Computed values

| Crystal | Symmetry | Case | Theory | Remark | Lowest Γ-point phonon frequency excluding acoustic modes (imaginary reported as negative) [1/cm] |
|---|---|---|---|---|---|
| TiCo<sub>5</sub> | Cm, #8 | - | MACE-MPA-0 (machine-learned potential) | - | 110.5 |
| WTi<sub>5</sub>ZrN<sub>7</sub> | R3m, #160 | - | SevenNet-l3i5 (machine-learned potential) | - | 52.19 |
| Zr<sub>3</sub>Fe<sub>2</sub>Co | P4/mmm, #123 | - | SevenNet-l3i5 (machine-learned potential) | - | 67.50 |
| Ti6CoNi | P-6m2 | - | MACE-MPA-0 (machine-learned potential) | - | 24.48 |
| Mn<sub>6</sub>Zn<sub>7</sub> | R-3m, #166 | - | MACE-MPA-0 (machine-learned potential) | not the ground state | 49.93 |
| TaHf<sub>6</sub> | I4/mmm, #139 | - | DFT (PBEsol) | - | 45.13 |
| TaNbAs<sub>2</sub> | Imm2, #44 | under biaxial strain of -2.4% in the (001) plane | PET-OMat-S (machine-learned potential) | - | 131.7 |
| C<sub>14</sub>H<sub>16</sub>Ag<sub>2</sub>N<sub>6</sub>O<sub>8</sub> | P-1, #2 | at 2 GPa | HSE06+D3(BJ) | - | 41.44 |